Simulation summary

We ran r2SCAN on TiTaNb2C4 [P2/m] and found that its volume is 10.9 Å³ per atom.
When orthorhombic Ge12La4Ni3 [Pmm2] is calculated with r2SCAN, the volume is 20.2 Å³ per atom.
When rhombohedral CoHf3Se6 [R-3] is calculated with r2SCAN, the volume is 22.1 Å³ per atom.
When monoclinic CuIn3 [P21/m] is calculated with r2SCAN, the volume is 21.6 Å³ per atom.
We ran r2SCAN on orthorhombic Pt2RhSnY3Zn2 [Amm2] and found that its volume is 20.1 Å³ per atom.
When orthorhombic Cl5NaRb2Zn [Cmc21] is calculated with r2SCAN+rVV10, the volume is 27.5 Å³ per atom.
We ran r2SCAN+rVV10 on monoclinic Np2Rb3Se6Y [C2/m] and found that its volume is 31.4 Å³ per atom.
We ran r2SCAN+rVV10 on orthorhombic Cl5CsSrTl2 [Immm] and found that its volume is 35.5 Å³ per atom.